DFT results

Formula, Symmetry, Case, Method, Result
LaAgSi2, Cmcm, (150) surface, PBEsol, surface energy 1.1 J/m²
NiRh2, Immm, -, OFR2, volume 13 Å³ per atom
CaHfO3, R-3, -, r2SCAN, magnetic moment 0.0 μB per atom
Y5Ge3, P63/mcm, (0001) surface, "BEEF-vdW, on RPBE's structures", adsorption energy of O by BEEF-vdW -3.54 eV